{"formula": "cluster of 4 W atoms on the clean (100) surface of distorted cubic TaN", "case": "lowest-energy 3D or upright configuration", "xc": "PBEsol", "remark": "a soft, vacancy-free slab, unlike the real crystal", "shortest W-W distance within the cluster [Å]": 2.45, "shortest distance to a surface N atom [Å]": 2.00, "net Bader charge on the cluster [e]": 0.34, "net Hirshfeld spin moment on the cluster [μB]": 0.0, "adhesion energy against the free cluster frozen in this shape (positive if bound) [eV]": 9.67}